DFT results

r2SCAN+rVV10 run on fluorine-terminated TiN(111) with fluorine on every site that the next nitrogen layer would occupy, MoCl5 adsorbed, 0.93 nm² surface unit cell finished: shortest Cl–F distance between the molecule and the surface (Cl in the molecule, F in the surface) = 3.06 Å, net Bader charge on the adsorbed molecule = -0.39 e